antimony(III) sulfide, freestanding sheet by PBEsol+D3(BJ) => ionization potential 6.0 eV
CNV2 (P4/mmm, tetragonal) by r²SCAN (remark: doubtful: it includes the strain energy of another functional's geometry) => formation energy per atom -0.9 eV atom⁻¹
W-Mo compound WMo2 (P-3m1, trigonal), (0001) slab, thickness t = 10.9 Å by PBEsol => γ_surf 3.4 J m⁻²
HfTiSi4 (Amm2), (010) surface, 7.2 Å film by RPBE (remark: doubtful: it includes the strain energy of another functional's geometry) => γ_surf 1.8 J m⁻²
zinc-blende AlAs (F-43m), (110) surface, 6.0 Å film by HSE06 => theoretical min. direct gap 1.208 eV [experiment: bulk AlAs (F-43m): smallest direct gap 3.13 eV (Gamma-Gamma)]
L12 PdAu3 (Pm-3m), (111) surface, 9.3 Å film by PBEsol => mean NN distance 2.821 Å, slab thickness between the outermost nuclei 6.987 Å, shortest interatomic contact 2.807 Å
SeTeZr (R3m, rhombohedral), freestanding sheet, layer count 3 by PBE+D3(BJ) => cleavage energy 0.4 J m⁻²
m-zirconium oxide, point defect V_O^0 (3-fold site), Zr-rich environment, 24 atoms per supercell by PET-OMat-S (machine-learned potential) => defect formation enthalpy ΔH_f 0.9 eV
alpha-aluminium oxide (0001) (R-3c, rhombohedral), thickness t = 4.4 Å by PBEsol+D3(BJ) (remark: doubtful: it includes the strain energy of another functional's geometry) => γ_surf 2.5 J m⁻² [experiment: Al2O3 (R-3c): mean surface energy 1 J/m² (from equilibrium with liquid nickel, sessile drop)]
NaAgClBr (R3m), (11-20) surface, 8.3 Å film by PBE => theoretical min. direct gap 2.443 eV
iron thiophosphate, point defect V_Fe^0 in a sheet, 30 atoms per supercell by LDA => work function φ 5.1 eV
tin molybdenum sulfide (SnMoS4) (Pmmn, orthorhombic), freestanding sheet, 1L nanosheet by PBE+D3(BJ) => mean NN distance 2.451 Å, z_max − z_min of the atomic positions 3.139 Å, length of lattice vector a 3.301 Å, unit-cell parameter b 6.232 Å
Pb8S3SeTe4 (I4/mmm, tetragonal) by PET-MAD-S 1.6 (machine-learned potential) (remark: doubtful: the cell and its end members may not have kept one structure) => ΔH_mix relative to Pb2SeTe (P4/mmm) and Pb2STe (P4/mmm) -0.133 meV/atom
PdAuSn8 (C222), (010) surface, 17.4 Å film by PBE => work function φ 4.1 eV
germanium(IV) selenide (110) (I-42d, tetragonal), thickness t = 6.4 Å by HSE06@PBE => conduction band minimum below the vacuum level 4.2 eV
HfSSe (C2/m, monoclinic) by PBE+D3(BJ) => average interlayer spacing 5.977 Å
ordered Si0.25Ge0.75 (P-4m2, tetragonal) by GFN1-xTB (tight binding) => highest zone-center phonon frequency of the computed cell 317.3 1/cm, alloy formation energy referenced to the Fd-3m phases of silicon and germanium -34.92 meV/atom
ordered Al0.25Ga0.75P (P-43m, cubic) by PBE => atomic volume 21 Å3/atom
lead titanium tantalum oxide (Pb2TiTaO6) (P4/mmm, tetragonal), point defect Ti_i^0, 30 atoms per supercell by revPBE => average DOS within approximately ±0.4 eV of the Fermi level 0.350 states/eV per atom
Ir-Cu compound IrCu2 (P-3m1, trigonal), point defect H_i^0, in-plane biaxial strain of -1.5%, (0001) orientation (pseudocubic {111}), 27-atom simulation cell, Cu-rich growth conditions by SevenNet-0 (machine-learned potential) => defect formation enthalpy ΔH_f 0.5 eV
platinum palladium germanide (PtPdGe2) (Pmn2_1, orthorhombic), (100) slab, thickness t = 3.7 Å by r²SCAN => work function φ 5.1 eV
cesium gold copper oxide (Cs6AuCuO2) (P-6m2, hexagonal), point defect V_O^0, 30 atoms per supercell by WC => total spin moment per cell 0.020 Bohr magnetons, maximum spin magnetic moment on a single atom 0.001 Bohr magnetons
Mg2S3Te3Zn4 (Cm, monoclinic) by r²SCAN => theoretical E_gap 1.2 eV
SrCd2As2 (P-3m1), neutral Cu interstitial, under +1.2% of biaxial strain in the (0001) plane (on the ordered crystal's own axes), 30-atom cell by PBEsol => maximum host-atom displacement 0.218 Å